Calculations on Li4Ga3H12(BH4) (Cm) with derived from the RPA on formation and cohesion (on PBEsol's orbitals) yield a formation energy per hydrogen atom in the random phase approximation of -0.24 eV.